Computed values

Within DFT (PBE), Ca2Pt [Pa-3] is found to have a formation energy from the elements of -0.71 eV per atom.

Within DFT (r2SCAN), GdTaC2 [R-3m] is found to have a formation energy from the elements of -0.54 eV per atom.

Within DFT (PBEsol), RhIrO4 [P-421m] is found to have a formation energy from the elements of -0.91 eV per atom.

CaEr6Ir2Po2 [Imm2] was studied in DFT (r2SCAN), where its formation energy from the elements equals -0.93 eV per atom.